Simulation summary

| formula | symmetry | system | method | remark | result |
|---|---|---|---|---|---|
| SiH(CH₃)₃(ad) on a Mo(110) slab preloaded with 2.3 acac ligands per nm² | - | 1.75 nm² cell, acac: acetylacetonate | rev-vdW-DF2 | the layer has a lower arrangement that the search missed | net Bader charge on the adsorbate -0.01 e; work function change on adsorption -0.08 eV; highest harmonic wavenumber of the adsorbate 3025 cm-1 |
| transformation of Si(NH₂)₃(OSiF₃) plus H₃PO₄ into Si(OH)(NH₂)₃ plus SiF₃(OP(O)(OH)₂) under aqueous conditions | - | pure water as a continuum only, non-dissociated solutes at 1 mol/L | ωB97M-V/C-PCM//B3LYP-D4 | checked against only a few measurements | Gibbs energy of reaction at 25 °C 35.4 kJ/mol |
| pristine (10-10) surface of wurtzite ZnO | - | ordered monolayer of the alcohol C4H10O (R-OH → RO* + H*, R = butyl, H* on a surface anion), Γ = 2.98 molecules nm⁻², 1/cell | rev-vdW-DF2 | this kind of calculation missed its lab check; such changes were mostly too negative | change in work function on coating (the step in the vacuum level, with no band bending) -0.47 eV |
| isolated Ta adatom on Ir(111) under 3% biaxial tensile strain | - | - | r2SCAN+rVV10 | - | distance to the nearest Ir atom (at the easiest hop's saddle) 2.32 Å; height above the clean surface's outermost atom (at the easiest hop's saddle) 1.66 Å; Bader charge (at the easiest hop's saddle) 1.24 e; magnitude of its Hirshfeld spin moment (at the easiest hop's saddle) 0.00 μB |
| interstitial H near the interface of SiO2 on the polar faces of Al0.25Ga0.75N | - | 3.6 Å into the amorphous SiO2 from interface 2, the N face, (000-1), of Al0.25Ga0.75N against SiO2, bonded to 1 O at charge +1, bonded to 1 Ga at charge -1 | HISS | one site in one model; shallow levels aren't counted; includes a wider rearrangement of the stack | stable charge with the Fermi level at the VBM of Al0.25Ga0.75N 1 e; stable charge with the Fermi level at the CBM of Al0.25Ga0.75N -1 e |
| a (001) superlattice of perovskite SrTiO3 and CaTiO3 | - | 3 and 1 cation planes in turn, stress-free | r2SCAN+rVV10 | not checked against measurements | energy relative to 0.75 perovskite SrTiO3 + 0.25 perovskite CaTiO3 36.7 meV per formula unit |
| hexagonal La₂O₃ | - | complex of Zr substituting for La and a vacant O site (Zr_La–Vac_O), charge 0, spin 1/2, on the O site with 4 La at a mean 2.39 Å, about Cs symmetry, nucleus: La with 7 O at 2.36 to 2.69 Å, 3.99 Å from the atom with the most spin, mean of 2 alike | hybrid DFT (HSE06) | hardly checked against measurements for such a metal; this charge is never the stable one; the orbital term is left out, and may be large; the isotropic part lacks core polarization | principal ¹³⁹La hyperfine value (smallest in size) 8.01 MHz; principal ¹³⁹La hyperfine value (middle in size) 8.71 MHz; principal ¹³⁹La hyperfine value (largest in size) 9.70 MHz |
| CHCHCH(a) → C₂H₂(a) + CH(a), CoSi₂(110), Co/Si termination | - | - | optB88-vdW//rev-vdW-DF2 | not checked against measurements | reaction energy (each species adsorbed separately) 0.81 eV |
| unsupported (-111) nanosheet comprising 6 cationic layers of m-ZrO₂ (P21/c) | - | with 2 H2O taken up on each face, doped with 1 Al for Zr and 1 interstitial H per 44 Å² cell, dopants in the middle layers | r2SCAN+rVV10 | not checked against measurements; sensitive to the arrangement of H | magnitude of the change on doping in the vacuum-level step 0.25 eV |
| TaN | P-62m | interstitial B (Bᵢ) diffusion, in its stable configuration B displaces N and occupies its site, along [001], where diffusion is fastest | RPBE + harmonic transition-state theory on rescaled r2SCAN geometries and vibrations | not checked against measurements; one saddle of the network is mostly a move of host atoms, with an assumed prefactor; most of the impurity would be trapped at vacancies, so a measured diffusivity would be lower | log10 of the diffusivity in m²/s (100 °C) -47.7; log10 of the diffusivity in m²/s (400 °C) -29.2; log10 of the diffusivity in m²/s (800 °C) -20.7; activation energy of diffusion (Arrhenius slope at 400 °C) 3.07 eV; log10 of the diffusion prefactor D0 in m²/s (400 °C) -6.2 |
| non-crystalline Ru₃₆Ta₅₄C₁₀ | - | melt-quenched, frozen ions | PBEsol + Kubo-Greenwood | the same calculation in r2SCAN missed its lab check on glasses; a learned potential made the glass | residual resistivity 147 μΩ cm |
| an extra Ga atom in amorphous Y2O3 | - | charge +3, mean over cells | DFT (r2SCAN) | not checked against measurements; a learned potential made the glass | barrier to migrate 10 Å from its lowest site 4.28 eV |
| gas-phase protolysis Ni(Me-amd)2 + HCOOH → Ni(Me-amd)(HCOO) + HMe-amd | - | HMe-amd: N,N'-dimethylacetamidine, Me-amd: N,N'-dimethylacetamidinate | ωB97M-V//ωB97X-D3(BJ) | this method missed its lab check on transition metals' reaction enthalpies; spin-contaminated | reaction enthalpy at 298 K -16.1 kJ/mol; Gibbs energy of reaction at 100 °C and 1 bar -24.8 kJ/mol; Gibbs energy of reaction at 200 °C and 1 bar -28.3 kJ/mol; Gibbs energy of reaction at 300 °C and 1 bar -32.1 kJ/mol; Gibbs energy of reaction at 400 °C and 1 bar -36.1 kJ/mol |
| corundum (Al₂O₃) | - | complex of Y substituting for Al and Zn substituting for Al (Y_Al–Zn_Al), charge +1, spin 1, about C1 symmetry, nucleus: O with 3 Al at 1.89 to 1.96 Å, 2.79 Å from the atom with the most spin | r2SCAN on HSE06 geometries | - | quadrupole coupling eQVzz/h of ¹⁷O -9.15 MHz; net spin on the atom (in its Voronoi cell) 0.604 electrons |
| (101)-oriented alpha-cristobalite SiO₂ with 4.9 Q3 Si-OH surface sites per nm² | - | band of the rock of CH3 bonded to C (mixed with the skeletal bend at O bonded to two Al and C; skeletal bend at Al bonded to C and three O; the 5th highest in wavenumber of 5 such; 3 modes per cell) at the reacting site after the step O-SiMe3* + [AlMe2(OiPr)]2 → O-Al2Me3(OiPr)2* + SiMe4 (earlier: SiMe3(NMe2) binds at O-H and loses NMe2 as HNMe2), cell area 1.6 nm² | r2SCAN+rVV10 | not checked against measurements; the product may have lower forms; less sure, as it couples to atoms that were held | infrared intensity (per cell, field normal to the surface) 19 km/mol |
| reaction Al(CH3)2Cl* → Al(CH3)Cl* + CH3* on Al-terminated γ-TiAl(110) precovered with 3.7 CH3CH(CH3)O per nm² | - | surface cell area 1.37 nm² | harmonic transition-state theory on optB88-vdW//rev-vdW-DF2 | the same calculation in rev-vdW-DF2 missed its lab check on clean surfaces' barriers; the layer rearranges into a higher form than its reference, and a lower one may exist; the search may have missed a lower arrangement of the layer; any barrier to entering the layer is left out; no saddle, as the path falls straight to the products; may be too fast, as any rise to the separated fragments isn't counted | log10 of the reaction probability per collision from the gas (300 °C, if the layer doesn't block it) -4.3 |
| HfZrO₄ | P-1 | Ag substituting for Hf (Ag_Hf), ordered alloy | DD-RSH-CAM | - | zero phonon line (hole capture at charge -3) 3.38 eV; relaxation energy (hole capture at charge -3) 1.18 eV; mean phonon energy (hole capture at charge -3) 60 meV; lower bound on the Huang Rhys factor (hole capture at charge -3) 19.7; classical barrier to nonradiative capture (hole capture at charge -3) 1.01 eV; emission peak if radiative (hole capture at charge -3) 2.19 eV |
| amorphous In-Ga-Zn oxide (In:Ga:Zn = 3:2:1) | - | O atom (bonded to 2 In and 2 Zn at 1.93 to 2.29 Å) (the lower in coupling of 2 such), defect-free, quenched sample 7 | HSE06 on r2SCAN geometries | such values missed their lab check; a learned potential made the glass; the sign means little, as η is near 1 | quadrupole coupling C_Q of ¹⁷O -2.65 MHz |
| O-vacancy–H complex near the interface of Hf₀.₅Zr₀.₅O₂ on SiO₂ on Si(001) | - | 0.1 Å on the Hf₀.₅Zr₀.₅O₂ side of interface 2, the first interface of SiO₂ with Hf₀.₅Zr₀.₅O₂ | HISS | one site in one model; shallow levels aren't counted; the passivant doesn't stay bonded at the defect; includes a wider rearrangement of the stack; its depth differs with its charge | stable charge with the Fermi level at the VBM of Si 3 e; stable charge with the Fermi level at the CBM of Si 1 e |
| H-terminated Si₀.₅Ge₀.₅(100)-(2×1) (one H per dimer atom) | - | C atom (in C6H18N3Sn; bonded to 3 H and N; one of 6 alike) of the adsorbed product of the step Si-H* + Sn(NMe2)4 → Si-Sn(NMe2)3* + HNMe2, θ = 0.82 nm⁻² | PBEsol ΔSCF on r2SCAN+rVV10 geometries | not checked against measurements; one random arrangement of the alloy; the product may have lower forms | core-level C 1s binding-energy shift (relative to C bonded to 3 H and N in gaseous Sn(NMe2)4) -1.14 eV |
| Sb-substituted Si dangling-bond center (two C and one N back-bond neighbors) near the interface of nitrided SiO₂ with the (11-20) face of 4H-SiC | - | depth 0.7 Å in 4H-SiC, interface 1 | hybrid DFT (HSE06) | one site in one model; not checked against measurements | passivation reaction energy (negative if exothermic) exchanging atoms with rhombohedral Sb and Si (Fermi level at mid-gap of 4H-SiC) 0.45 eV |
| amorphous HfO2 on monolayer MoS2 | - | Mo atom (bonded to 5 S at 2.38 to 2.39 Å and 1 Cl at 2.45 Å; bonded to the added Cl; 3.1 Å into the monolayer MoS2 from the other interface) at Cl on S's site with added H (charge +2; 0.6 Å into the monolayer MoS2 from the interface) in a stack | HSE06 on HSE06+D3(BJ) geometries | one small model of the interface | intrinsic-atomic-orbital (IAO) charge of Mo (ground state) 0.44 e |
| 4H-SiC | P63mc | interstitial N, 4H polytype, charge -1 | DFT (r2SCAN) | - | distance from N to C (the nearest C) 1.45 Å; stretching force constant between N and C (the nearest C) 25.2 eV/Å²; distance from N to Si (the nearest Si) 1.64 Å; stretching force constant between N and Si (the nearest Si) 29.4 eV/Å²; distance from N to Si (the 2nd nearest Si) 1.93 Å; stretching force constant between N and Si (the 2nd nearest Si) 1.2 eV/Å² |
| Cu on In's site near the interface of amorphous HfO2 on amorphous In3GaZn2O8 | - | 0.6 Å into the amorphous In3GaZn2O8 from interface 2, at a site bonded to 6 O | TASK | one site in one model; includes a wider rearrangement of the stack; involves a charge at which the stack's own anions bond to each other; not converged with the cell's size | effective correlation energy U (charge 0) 1.85 eV |